Simulation summary

ZrGeO4 (space group P-4m2), on the lattice of ZrTiO4; DFT-PBEsol; mean distance to the closest neighbouring atom 1.968 angstrom; mean Ge-site bond distance (CN = 4) 1.942 angstrom
WO<sub>2</sub>Se (space group P4/mmm), fixed WO<sub>2</sub>S cell; DFT-PBE; mean distance to the closest neighbouring atom 2.028 angstrom; mean Se-site bond distance (CN = 2) 2.384 angstrom